low-density a-InGaZnO4 model with ρ = 5.24 g·cm⁻³, Ga atom (bonded to 4 O; 2.70 Å from the defect) at interstitial H (charge +1; as a hydroxyl; nearest metals Ga at 2.4 Å, Zn at 2.5 Å, Ga at 2.7 Å, Ga at 3.4 Å and Zn at 3.5 Å) by r2SCAN (remark: such values missed their lab check; a learned potential made the glass) => ⁷¹Ga quadrupole coupling constant (C_Q) -26.7 MHz, EFG asymmetry parameter η 0.72